Calculated properties

RbKLiP (P63mc) by r2SCAN (remark: doubtful: it relaxed to a cell whose proportions differ from the given one's by over 8%) -> ΔE_f -0.4 eV atom⁻¹